DFT results

MgO in the rock-salt structure with Be occupying 1 of the 16 Mg sites in the cell, (111) film clamped to the lattice of TiN, space group Cm, pseudocubic axes a ≤ b ≤ c, single domain at 0 K and fixed strain | r2SCAN+rVV10 with PBEsol's Born charges and ε∞ (remark: not checked against measurements; r2SCAN+rVV10 misses the rise in permittivity seen in real (Be,Mg)O films) | relative permittivity normal to the film between −1 and +1 MV/cm: 10.0 | P(1 MV/cm) − P(0) along the film normal: 0.80 μC cm⁻² | out-of-plane energy storage density at 1 MV/cm: 0.40 J/cm³
Mn at the Σ27 (115)[1-10] symmetric tilt grain boundary in fcc Cu, substituting for Cu, 1.0 solute atoms per nm² | PBEsol + Landauer transport (remark: the same calculation in r2SCAN missed its lab check on pure metals' clean boundaries; may depend on the cell's size; what a magnetic solute adds depends strongly on the functional; may not be converged; the boundary changed form in its last relaxation) | specific resistance, ↑ spin channel only: 0.252 fΩ m² | RA_↓: 0.390 fΩ m²
c-CH(CH₃)CH₂CH₂CH₂CH₂/Ru(0001) | r2SCAN+rVV10//rev-vdW-DF2 (remark: the same calculation in rev-vdW-DF2 missed its lab check on binding energies) | adsorption Gibbs free energy ΔG_ads(T, p) at T = 200 °C and p = 10 Pa, harmonic approximation: 0.24 eV | adsorption Gibbs free energy ΔG_ads(T, p) at T = 300 °C and p = 10 Pa, harmonic approximation: 0.49 eV | adsorption Gibbs free energy ΔG_ads(T, p) at T = 400 °C and p = 10 Pa, harmonic approximation: 0.75 eV
elementary step SiClF₃* + * → SiF₃* + Cl* on CoSi₂(111) with Si termination | optB88-vdW//rev-vdW-DF2 (remark: the same calculation in rev-vdW-DF2 missed its lab check) | activation barrier relative to the adsorbed reactant: 1.03 eV | TS energy vs. gas-phase reactant: 0.69 eV
gas-phase electron-impact dissociative ionization SnF₂Br₂ + e⁻ → F⁺ + SnFBr₂ + 2e⁻ | PBE0-D3(BJ)//ωB97X-D3(BJ) (remark: not checked against measurements) | thermochemical onset at 0 K: 21.81 eV
Ru-doped Rh(110) (one substitutional Ru in the topmost layer) | rev-vdW-DF2 | vertical position of Ru above the clean surface's outermost atoms: -0.06 Å | shift of Ru from its lattice site: 0.06 Å | nearest-neighbor Ru–Rh distance: 2.54 Å | atoms-in-molecules (AIM) charge of ruthenium: 0.16 e | largest atomic displacement in the host lattice: 0.04 Å
amorphous-phase InGaZnO₄, O atom (of a hydroxyl; neighbours Ga at 2.02 Å (which has 5 O), Ga at 2.08 Å (4 O), Zn at 2.10 Å (5 O); H at 0.971 Å; 0.97 Å from the defect) at an O vacancy holding two H (charge +2; as one H on metal and a hydroxyl; the missing O was bonded to 1 In and 2 Ga; nearest metals Ga at 1.9 Å, Ga at 2.1 Å, In at 2.3 Å, Zn at 2.9 Å and Zn at 3.1 Å) | LAK ΔSCF on r2SCAN geometries (remark: a learned potential made the glass; includes a lasting rearrangement of the glass; without the cell's charged background, about 0.2 eV higher per unit of positive charge) | E_B(O 1s) − ⟨E_B(O 1s, defect-free film)⟩: 2.02 eV
alpha-beryllium oxide, F replacing O adjacent to an O vacancy defect, charge +1, atom: Be with 2 O at 1.60 Å and 1 F at 2.09 Å, 1.4 Å from the defect | r2SCAN ΔSCF (remark: such values missed their lab check, which had only other elements) | Be 1s BE shift vs. pristine crystal: 0.55 eV | initial-state component of the beryllium 1s XPS chemical shift, referenced to the defect-free host: 1.26 eV | final-state relaxation contribution to the Be 1s BE shift from the perfect-lattice value: -0.71 eV
interstitially O-doped asymmetric Σ75 52.2° (3 4̄ 0)/(2 1̄1 10) GB of CsCl-type RuAl, site ranked 1 of 127 from the most stable by a learned potential, 0.75 solute atoms per nm² | r2SCAN (remark: not checked against measurements) | E_seg (vs. most stable site in bulk RuAl, negative = bound): -1.89 eV
In-Ga-Zn oxide (amorphous, 1:3:6 metal atomic ratio), O atom (neighbours Ga at 1.82 Å (which has 4 O), Zn at 1.89 Å (4 O), Zn at 1.92 Å (4 O); 3.0 Å from the defect) at an O vacancy (charge +1; the missing O was bonded to 1 Ga and 2 Zn; nearest metals Zn at 1.8 Å, Ga at 1.8 Å, Ga at 2.8 Å, Zn at 2.9 Å and Zn at 3.4 Å) | HSE06 on r2SCAN geometries (remark: a learned potential made the glass; it may ionize in a larger cell; this form is never the stable one in HSE06) | s contribution to the local spin moment in the PAW sphere: 0.003 electrons | n_p↑ − n_p↓ within the atomic PAW sphere: 0.036 electrons
β-Ga₂O₃ twin boundary with twin plane (001) | r2SCAN (remark: from thin grains and few k-points, so it can be tenths of an eV off; the two grains' band edges are offset, which narrows the gap) | topmost occupied level with respect to the bulk VBM: -0.04 eV | lowest unoccupied state energy referenced to the bulk conduction-band minimum: 0.18 eV
β-Si3N4 [P63/m], Ge on Si's site next to a vacancy of Si, charge -1, spin 1/2, about C1 symmetry, nucleus: N with 2 Si at 1.63 Å, 3.17 Å from the atom with the most spin | PBEsol on HSE06 geometries | isotropic ¹⁴N hfcc: 14.2 MHz | nitrogen-14 anisotropic hyperfine parameter (A∥ − a)/2: 4.10 MHz | ¹⁴N NQCC: 0.67 MHz | atomic spin population (Voronoi partitioning): 0.092 electrons
silicon-I, Os at an interstitial site, charge -1, spin 1/2, about D2d symmetry, nucleus: Si with 4 Si at 2.30 to 2.35 Å, 4.77 Å from the atom with the most spin, mean of 4 alike | r2SCAN on HSE06 geometries (remark: the isotropic part lacks core polarization) | ²⁹Si a_iso: 4.75 MHz | ²⁹Si anisotropic hyperfine parameter b (with A∥ = a + 2b): 0.37 MHz
gas-phase silylation reaction Al(CH₃)₃ + SiH₂Cl₂ → Al(SiHCl₂)(CH₃)₂ + CH₄ | ωB97X-D3(BJ) | d(Al-C) for the reacting bond of reactant 1: 1.96 Å | BO_Mayer(Al–C) of the reacting bond in reactant 1: 1.05 | q_Hirshfeld(Al) in the first reactant: 0.59 e | reacting H-Si bond distance in reactant 2: 1.47 Å | Mayer bond order of the reacting H-Si bond in the second reactant: 0.94
rutile TiO2 with 2 Al for Ti and 1 O vacancy in 16 formula units, lowest arrangement found, (110) film at 0% biaxial strain, space group Fmm2, the ideal rutile cell's axes a ≤ b | LDA (remark: not checked against measurements; for one orientation of the dopants) | unit-cell edge length a: 4.536 Å | lattice parameter b: 4.536 Å | unit-cell edge length c: 2.912 Å | volume per formula unit: 29.96 Å3 | maximum lattice angle deviation from 90°: 1.1 deg
alpha-alumina, C replacing Al adjacent to H at an interstitial site, charge 0, C3 symmetry, local vibrational mode: the 4th highest of 4, 2-fold degenerate | r2SCAN (remark: its lab check passed, but had no case like this) | ¹²C→¹³C isotope shift of the harmonic frequency for the defect's C atom: -21.9 1/cm
hydroxylated MgO(111), with 13.1 bridging OH per nm², C atom (in C5H5Mg; bonded to H, 2 C and Mg; one of 5 alike) of the adsorbed product of the step O-H* + MgCp2 → O-Mg(C5H5)* + CpH, coverage 1.09 per nm² | r2SCAN on r2SCAN+rVV10 geometries (remark: the product may have lower forms) | Bader effective charge of carbon in the ground state: -0.19 e | Q_Bader of C (final state, incl. core-hole charge): -1.28 e | adsorbate Bader electron gain in the core-hole state (overstates charge transfer): 0.09 | difference between the highest and lowest initial-state C 1s shifts of like atoms: 0.07 eV
PF₂ on Si-terminated tetragonal MoSi₂(112) | r2SCAN+rVV10//rev-vdW-DF2 (remark: the same calculation in rev-vdW-DF2 missed its lab check) | E_form (ref. HF(g), PH₃(g), H₂(g)): -1.29 eV
gas-phase electron-impact dissociative ionization e + BHF₂ → BHF⁺ + F + 2e | r2SCAN-D4//ωB97X-D3(BJ) (remark: not checked against measurements) | thermochemical onset at 0 K: 15.41 eV
wurtzite gallium nitride, Si at an interstitial site, in the growth that favours it most, with chemical potentials relative to the elements of -1.24 eV for Si | r2SCAN with HSE06 band edges (remark: a lower state may be missing; not checked against measurements) | energy of formation for net charge +2 with the electron chemical potential at the VBM: 3.51 eV | energy of formation for net charge 0 with the electron chemical potential at the VBM: 9.22 eV | formation energy ΔE_f with the Fermi level at the center of the bandgap: 6.72 eV
gaseous Mg(NH2)(OiPr), name: amido(isopropoxo)magnesium | binary-encounter-Bethe (BEB) theory on Hartree-Fock orbitals with an ωB97M-V threshold (remark: not checked against measurements) | maximum total EI cross section: 14.9 Å² | electron energy at the peak of the ionisation cross section: 76 eV
an isolated pair of neutral P and Au atoms, lowest electronic state found, spin-unrestricted | scalar-relativistic r2SCAN | number of unpaired electrons (n_α − n_β) at r = 0.25 Å: 0.00 | number of unpaired electrons (n_α − n_β) at r = 0.3 Å: 0.00 | number of unpaired electrons (n_α − n_β) at r = 0.35 Å: 0.00 | number of unpaired electrons (n_α − n_β) at r = 0.4 Å: 0.00 | number of unpaired electrons (n_α − n_β) at r = 0.45 Å: 0.00 | number of unpaired electrons (n_α − n_β) at r = 0.5 Å: 0.00
amorphous HfO₂ with 6.7 OH per 100 Å² of surface, (cyclopentadienyl)tris(dimethylamido)hafnium adsorbed on a full inhibitor layer of pivalic acid (bound by tBuCOOH + OH* → C5H9O2* + H2O; 3.3 per nm²), less one molecule per cell,, 1.19 nm² cell | ωB97M-V//r2SCAN+rVV10 (remark: not checked against measurements; one patch of a glass that a learned potential made) | energy change on adsorption of the intact molecule (negative if bound): -1.26 eV
In₂O₃(111) (bixbyite, Ia-3, fluorinated surface, 3.4 F/nm²), reaction In(acac)3* → In vacancy + In(acac)3(g) at a top In atom (originally bonded to 3 O and 3 F), 1.78 nm² cell | r2SCAN+rVV10 (remark: not checked against measurements; a state may be metastable) | etch product desorption energy: 4.48 eV